1. Mn6Pt2N [P4/mmm, No. 123]: PBE net spin moment 0.0 μB/atom
2. RbTaO3 [R-3]: HSE06 theoretical band-gap energy 6.0 eV
3. Mn4Ni3Cu3Si2 [P-6m2, No. 187]: r2SCAN atomic volume 12 A^3/atom
4. sodium metasilicate [Cmc21, No. 36]: r²SCAN+rVV10 G 37 GPa, elastic modulus (E) 95 GPa